Calculations on Y3HoN4 in Pm-3m, No. 221 with PET-OMat-S (machine-learned potential) yield a ΔE_f of -1.79 eV/atom.